Calculated properties

| crystal | case | functional | remark | result |
|---|---|---|---|---|
| H/GaN(0001), with the reaction site excluded from the H coverage | reaction GaH(g) + NH2* → NH(GaH2)* (insertion in a surface bond) at a surface Ga atom, three out of four top-layer atoms carry H, as does an Ga next to the site, 1.05 nm² simulation cell | r²SCAN+rVV10 | the surface rearranged as it relaxed | transition-state interatomic distance of the Ga–N bond made in the reaction 1.93 Å; transition-state interatomic distance of the Ga–H bond made in the reaction 1.71 Å; d(N–H) at the TS (bond cleaved) 1.55 Å; lower bound on the imaginary vibrational wavenumber of the transition state 1345 cm-1 |
| H/AlN(0001), with the reaction site excluded from the H coverage | reaction Ga(CH3)3(g) + NH2* → NH(Ga(CH3)2)* + CH4(g) (exchange with a surface group; the two bonds swap partners) at a surface Al atom, three out of four top-layer atoms carry H, as does an Al next to the site, 1.00 nm² simulation cell | r²SCAN+rVV10 | the surface rearranged as it relaxed | transition-state interatomic distance of the Ga–N bond made in the reaction 2.43 Å; transition-state interatomic distance of the C–H bond made in the reaction 1.41 Å; d(Ga–C) at the TS (bond cleaved) 2.15 Å; d(N–H) at the TS (bond cleaved) 1.38 Å; lower bound on the imaginary vibrational wavenumber of the transition state 1303 cm-1 |